compound & space group & functional & density of states within about 0.4 eV of the Fermi level [states/eV per atom] \\
\hline
rhombohedral titanium aluminum nitride Ti$_2$Al$_2$N & R-3m & r²SCAN & 0.498 \\